Calculated properties

hexagonal NbB2, Br at the B position (Br_{B}), x_Br = 12.5% by DFT (r2SCAN) -> mean distance from the doped site to its 3 nearest neighbours 2.926 Å, change in volume per atom 55.27 %
monoclinic As2Te3, Mo at the Te position (Mo_{Te}) (site 1 of 3), on 1 of 18 sublattice sites by rev-vdW-DF2 -> mean distance from the doped site to its 3 nearest neighbours 2.528 Å, change in volume per atom -4.309 %
SrCu7O12 [Im-3], C substituting for O, 1 in 24 by DFT (r2SCAN) -> mean distance from the doped site to its 3 nearest neighbours 1.749 Å, change in volume per atom 3.156 %